* Ca2Ta2O7 [Fd-3m]: r²SCAN VBM shift per unit temperature at room temperature excluding lattice expansion 0.39 meV/K, zero-point renormalization of the valence band maximum at fixed lattice parameters 290 meV, VB edge energy shift ΔEv at room temperature excluding lattice expansion 347 meV
* AgCu2PS4 [Pmn21, no. 31]: r²SCAN VBM shift per unit temperature at room temperature excluding lattice expansion -0.02 meV/K, zero-point renormalization of the valence band maximum at fixed lattice parameters 19 meV, VB edge energy shift ΔEv at room temperature excluding lattice expansion 10 meV
* sulvanite Cu3NbTe4 [P-43m, no. 215]: r²SCAN VBM shift per unit temperature at room temperature excluding lattice expansion 0.08 meV/K, zero-point renormalization of the valence band maximum at fixed lattice parameters 8 meV, VB edge energy shift ΔEv at room temperature excluding lattice expansion 27 meV
* Ba2AlSbO6 [Fm-3m, no. 225]: r²SCAN VBM shift per unit temperature at room temperature excluding lattice expansion 0.26 meV/K, zero-point renormalization of the valence band maximum at fixed lattice parameters 237 meV, VB edge energy shift ΔEv at room temperature excluding lattice expansion 274 meV
* wurtzite ZnO: r²SCAN fixed-lattice dE_CBM/dT at room temperature -0.18 meV/K, conduction band edge shift due to zero-point motion in a fixed cell -77 meV, conduction band edge shift at room temperature (fixed lattice) -109 meV
* rutile SnO2 [P42/mnm, no. 136]: r²SCAN fixed-lattice dE_CBM/dT at room temperature -0.14 meV/K, conduction band edge shift due to zero-point motion in a fixed cell -102 meV, conduction band edge shift at room temperature (fixed lattice) -124 meV
* Mg2SnSiP4 [I-4, no. 82]: r²SCAN fixed-lattice dE_CBM/dT at room temperature -0.20 meV/K, conduction band edge shift due to zero-point motion in a fixed cell -42 meV, conduction band edge shift at room temperature (fixed lattice) -83 meV
* MgCdSe2 [P3m1, no. 156]: r²SCAN VBM shift per unit temperature at room temperature excluding lattice expansion 0.32 meV/K, zero-point renormalization of the valence band maximum at fixed lattice parameters 53 meV, VB edge energy shift ΔEv at room temperature excluding lattice expansion 127 meV
* Sn3GeTe4 [R3m]: r²SCAN fixed-lattice dE_CBM/dT at room temperature -0.18 meV/K, conduction band edge shift due to zero-point motion in a fixed cell -14 meV, conduction band edge shift at room temperature (fixed lattice) -60 meV
* Rb6Au2I3Br [C2/m, no. 12]: r²SCAN fixed-lattice dE_CBM/dT at room temperature -0.25 meV/K, conduction band edge shift due to zero-point motion in a fixed cell -60 meV, conduction band edge shift at room temperature (fixed lattice) -121 meV
* RbNbTe2 [P-6m2]: r²SCAN VBM shift per unit temperature at room temperature excluding lattice expansion -0.01 meV/K, zero-point renormalization of the valence band maximum at fixed lattice parameters 4 meV, VB edge energy shift ΔEv at room temperature excluding lattice expansion 0.00 meV
* Cd3ZnS4 [P-43m]: r²SCAN fixed-lattice dE_CBM/dT at room temperature -0.18 meV/K, conduction band edge shift due to zero-point motion in a fixed cell -38 meV, conduction band edge shift at room temperature (fixed lattice) -77 meV